Simulation summary

HfO2(-111) (monoclinic, hydroxylated, 2.3 terminal OH nm⁻² + 2.3 bridging OH nm⁻²), surface O atom (bonded to 3 Hf, and to Hf of the adsorbate; 1.2 Å below the adsorbate-free surface's top heavy atom) beside the adsorbed product of the step (O)2Hf(NMe2)2* + H2O → (O)2Hf(NMe2)(OH)* + HNMe2 (earlier: Hf(NMe2)4 binds at O-H and loses NMe2 as HNMe2, then the grafted group loses NMe2 as HNMe2 to another O-H), coverage 0.76 per nm² by PBEsol ΔSCF on r2SCAN+rVV10 geometries (remark: its lab check passed, but had no case like this; the product may have lower forms) => O 1s binding energy (referenced to the vacuum level of the adsorbate-free surface, calibrated to one measured line) 535.30 eV, O 1s binding energy shift relative to the substrate peak -0.04 eV
a-Al2O3 functionalized with OH at 7.2 groups/nm², surface O atom (bonded to 2 Al; accepting an H bond from N; 2.3 Å below the adsorbate-free surface's top heavy atom) beside reacted Hf(NEtMe)4 (turned into C12H33HfN4 (with H from the slab, on O)), coverage 0.45 per nm² by r2SCAN ΔSCF on r2SCAN+rVV10 geometries (remark: its lab check passed, but had no case like this; one small patch, and a learned potential made the glass; the surface is metastable, as it has a lower form; other products may be lower) => O 1s binding energy (referenced to the vacuum level of the adsorbate-free surface, calibrated to one measured line) 535.31 eV, O 1s binding energy shift relative to the substrate peak -0.72 eV, initial-state contribution to the O 1s core-level shift relative to the substrate peak -0.51 eV, screening component of the substrate-referenced oxygen 1s binding-energy shift -0.21 eV
a-InGaZnO4 functionalized with OH at 6.9 groups/nm², surface O atom (bonded to H, Zn and Ga; 0.5 Å below the adsorbate-free surface's top heavy atom) beside reacted hexafluoroacetylacetone (enol) (split into C5HF6O2 (on Ga) and H (on O)), coverage 0.86 per nm² by r2SCAN ΔSCF on r2SCAN+rVV10 geometries (remark: its lab check passed, but had no case like this; one small patch, and a learned potential made the glass; the surface is metastable, as it has a lower form; other products may be lower) => O 1s binding energy (referenced to the vacuum level of the adsorbate-free surface, calibrated to one measured line) 536.88 eV, O 1s binding energy shift relative to the substrate peak 2.33 eV, initial-state contribution to the O 1s core-level shift relative to the substrate peak 0.91 eV, screening component of the substrate-referenced oxygen 1s binding-energy shift 1.42 eV
amorphous SiO2 with 4.1 OH per nm², surface O atom (bonded to Si, and to C of the adsorbate; 0.4 Å below the adsorbate-free surface's top heavy atom) beside reacted CF2 (inserted into a surface Si-O bond), coverage 0.69 per nm² by HSE06 ΔSCF on r2SCAN+rVV10 geometries (remark: its lab check passed, but had no case like this; one small patch, and a learned potential made the glass; the surface is metastable, as it has a lower form; other products may be lower) => O 1s binding energy (referenced to the vacuum level of the adsorbate-free surface, calibrated to one measured line) 538.72 eV, O 1s binding energy shift relative to the substrate peak 0.55 eV